HSE06 gives the Cd vacancy (VCd) in CdBeTe2 (I-42d, #122) a transition level above valence band (-1/-2) of 0.65 eV and a transition level below conduction band (-1/-2) of 2.08 eV.
r2SCAN on a learned potential's paths gives interstitial F diffusion in magnesium difluoride (MgF2) (I4_1/amd, #141) (ion charge: -1, path: the easiest) a migration barrier of 0.10 eV.